Within r2SCAN, NbRu2Zn (space group Fm-3m) is found to have an average DOS within approximately ±0.2 eV of the Fermi level of 0.819 states/eV per atom, an average Fermi velocity of 3.743 10⁵ m/s, a G$_{VRH}$ of 91.51 GPa, an aggregate Young's modulus Y (VRH) of 243.1 GPa, an elastic stiffness c11 of 324.4 GPa and an elastic stiffness c12 of 191.4 GPa.
Ca6AlFeO2 (space group Fm-3m) was studied in r2SCAN, where its atomic volume equals 22 A^3/atom.
Within MACE-MPA-0 (machine-learned potential), TaAu6Sb (space group P4/mmm) is found to have an elastic stiffness c44 of 13.23 GPa, a Poisson's ratio from the Hill-averaged bulk and shear moduli of 0.444, an aggregate compressional wave velocity V$_P$ of 2.903 km s⁻¹, a polycrystalline transverse sound velocity of 0.923 km s⁻¹ and a Debye temperature from elastic constants of 117.2 K.
intermetallic Fe$_3$Pt$_2$Ni$_5$ (space group #123) was studied in SevenNet-l3i5 (machine-learned potential), where its G$_{VRH}$ equals 72.09 GPa, its aggregate Young's modulus Y (VRH) equals 192.7 GPa, its elastic stiffness c11 equals 323.2 GPa, its elastic stiffness c12 equals 94.70 GPa, its elastic stiffness c13 equals 174.2 GPa and its elastic stiffness c33 equals 236.6 GPa.
intermetallic LiVPtCd (space group #216) was studied in optB88-vdW, where its E$_{form}$ equals -0.2 eV/atom.
Within SevenNet-l3i5 (machine-learned potential), the vanadium sulfide VS (space group #62) (-1.6% uniaxial strain along [100]) is found to have a strain energy E$_s$ of 1.484 meV/atom and a σ$_{uniaxial}$ (tensile > 0) of -2.195 GPa.
MgCu4P2 (space group R-3m) (+2% uniaxial strain along [11-20], other dimensions held) was studied in r2SCAN, where its average nearest-neighbor distance equals 2.393 angstrom, its minimum first-shell coordination distance d$_{min}$ of Mg equals 2.795 angstrom and its maximum distance from Mg to its first-shell neighbors equals 3.018 angstrom.
SrGaBO4 (space group Pnma) was studied in r2SCAN, where its m$_e$* equals 0.44 m0.
the silver germanide Ag$_2$Ge$_3$ (space group #194) was studied in PET-OMAD-S (machine-learned potential), where its E$_{form}$ equals 0.2 eV/atom.
intermetallic LiTiIrSn (space group #216) was studied in HSE06, where its calculated minimum direct band gap equals 2.242 eV, its harmonic average of the effective mass of holes over crystal directions equals 0.684 m0, its G$_{VRH}$ equals 81.00 GPa, its aggregate Young's modulus Y (VRH) equals 208.8 GPa, its elastic stiffness c11 equals 236.9 GPa and its elastic stiffness c12 equals 128.7 GPa.
Within r2SCAN, Mg$_3$Cd$_3$Se$_4$Te$_2$ (space group #156) is found to have a m$_e$* of 0.15 m0.
Within SevenNet-0 (machine-learned potential), intermetallic TiTaMn$_4$ (space group #216) is found to have a bulk modulus of 199 GPa.